First-principles data

| crystal | case | method | remark | result |
|---|---|---|---|---|
| the reaction Ir(acac)(CO)2* + H* → Ir(CO)2* + Hacac* on Ir(100) | Hacac: acetylacetone (enol), acac: acetylacetonate | optB88-vdW//rev-vdW-DF2 | this method puts whole depositions too far uphill | reaction energy (each species adsorbed separately) -0.42 eV |
| amorphous In-Zn oxide (In:Zn = 2:1) | O atom (bonded to 4 In; 3.06 Å from the defect) at interstitial H (charge -1; as a hydroxyl; nearest metals In at 2.4 Å, In at 2.7 Å, In at 2.7 Å, In at 3.3 Å and In at 3.4 Å) | LAK on r2SCAN geometries | such values missed their lab check; a learned potential made the glass; it may ionize in a larger cell; metals trap two of the electrons, and in HSE06 such forms are almost never as stable as charge +1 | quadrupole coupling C_Q of ¹⁷O 0.63 MHz |
| diamond(111) with 1 ML of H (one on each surface C atom) | band of the rock of CH3 bonded to N (mixed with the antisymmetric Hf-N stretch of N bonded to two C and Hf; the 4th highest in wavenumber of 4 such; 3 modes per cell) at the reacting site after the step C-H* + Hf(NMe2)4 → C-Hf(NMe2)3* + HNMe2, in-plane cell area of 0.9 nm² | r2SCAN+rVV10 | the product may have lower forms | harmonic wavenumber (intensity-weighted mean) 536 cm-1; harmonic wavenumber with D in place of H 470 cm-1 |
| a bilayer of α-In2Se3-type Al2Te3 (fourfold side down) in AbBcA CaAbC stacking | sites lettered from the bottom, anions in capitals | r2SCAN+rVV10 | not checked against measurements; rough, as the gap is nearly or fully closed | energy relative to AbBcA BcCaB stacking 4.43 meV per unit cell; electrostatic potential step (vacuum above minus below) -2517.6 mV; electron transfer from the lower layer to the upper -7.40 ×10¹² cm⁻² |